{"formula": "Ru2Co2Cu2AlGa", "sg": "P4mm", "xc": "HSE06", "remark": "doubtful: it includes the strain energy of another functional's geometry", "formation energy from the elements [eV atom⁻¹]": -0.1}